V2WGe6 (C222, No. 21) was studied in DFT-LDA, where its electronic DOS in a window of about ±0.4 eV centered on the Fermi energy equals 0.472 states/eV per atom.
Rh5PdSe8 (I-4m2) was studied in r2SCAN+SOC, where its electronic DOS in a window of about ±0.4 eV centered on the Fermi energy equals 0.517 states/eV per atom.
Within r2SCAN meta-GGA, a neutral gold-on-zinc antisite defect in Zr2AuZn (P4/mmm, No. 123) (32-atom cell) is found to have an electronic DOS in a window of about ±0.4 eV centered on the Fermi energy of 0.944 states/eV per atom.
A nickel substitutional on tin in D019 Ti3Sn (P63/mmc, No. 194) (1 in 6) was studied in HSE06 hybrid DFT, where its electronic DOS in a window of about ±0.4 eV centered on the Fermi energy equals 0.663 states/eV per atom.